## amorphous Ga2O3, O atom (neighbours Ga at 1.92 Å (which has 5 O), Ga at 1.96 Å (3 O), Ga at 2.03 Å (5 O), Ga at 2.10 Å (5 O); 3.53 Å from the defect) at an O vacancy (charge 0; the missing O was bonded to 3 Ga; nearest metals Ga at 1.2 Å, Ga at 1.9 Å, Ga at 2.5 Å, Ga at 3.3 Å and Ga at 3.4 Å), 1 eV broadening, energy scale calibrated to ZnO's measured peak
r2SCAN with a full core hole results
remark: such values missed their lab check; a learned potential made the glass; includes a lasting rearrangement of the glass
onset of the O K-edge absorption (where the cross-section reaches 0.25 Mb): 532.77 eV
centroid of the O K-edge absorption (over 528 to 548 eV): 539.21 eV
peak energy of the O K-edge absorption (1st of 6 peaks): 534.2 eV
peak energy of the O K-edge absorption (2nd of 6 peaks): 537.4 eV
peak energy of the O K-edge absorption (3rd of 6 peaks): 539.4 eV
peak energy of the O K-edge absorption (4th of 6 peaks): 541.6 eV

## Ru(10-10) slab with a single Sb-for-Ru substitution at 3.0 Å depth
r2SCAN+rVV10 on rescaled rev-vdW-DF2 geometries results
remark: the same calculation in rev-vdW-DF2 missed its lab check on pure metals
substitution energy (Sb taken from gaseous SbH3 minus 3/2 H2, Ru returned to solid Ru): -0.25 eV
segregation energy (from the like site 4.6 Å deep, negative if this site is favored): 0.19 eV